Computed values

When an H atom (neighbours Zn at 1.60 Å (which has 3 O), Zn at 2.04 Å (5 O); nearest O at 2.55 and 2.73 Å) at interstitial H (charge -1; as H on metal; nearest metals Zn at 1.6 Å, Zn at 2.0 Å, Zn at 2.6 Å, Ga at 3.1 Å and Ga at 3.2 Å) in amorphous InGaZnO₄ with a low mass density of 5.53 g cm⁻³ is calculated with r²SCAN (remark: such values missed their lab check, which had only other elements; a learned potential made the glass; usually not the lowest form at this charge), the C_Q(²H) is 0.055 MHz and the η (EFG) is 0.28.